{"compound": "Mg2Fe3Ge (magnesium iron germanide)", "space_group": "P63/mmc, No. 194", "method": "r2SCAN", "average net Bader charge per Mg atom [e]": 1.56, "average net Bader charge per Fe atom [e]": -0.64, "average net Bader charge per Ge atom [e]": -1.22}